{"compound": "gallium aluminum arsenide GaAl2As3", "space_group": "Imm2", "method": "r²SCAN", "remark": "without LO-TO splitting", "highest zone-center phonon [cm-1]": 361}